Task: estimate the TASK result for rhombohedral ReCsCl6 (space group R-3m, No. 166).
Answer: density of electronic states g(E) within roughly 0.2 eV on either side of the Fermi level 0.625 states/eV per atom, spin polarization ratio near the Fermi energy 100 % and highest spin moment of any atom 1.924 Bohr magnetons

Task: estimate the BLYP result for MgIn2SnN4 (space group Pmm2).
Answer: density of electronic states g(E) within roughly 0.2 eV on either side of the Fermi level 0.028 states/eV per atom